First-principles data

Al2Rh3La (No. 191) was studied in r2SCAN meta-GGA, where its ρ × λ parallel to the c axis equals 5.490 10⁻¹⁶ Ω m². Mo3NbHf (No. 160) was studied in r2SCAN meta-GGA, where its ρ × λ parallel to the c axis equals 10.79 10⁻¹⁶ Ω m².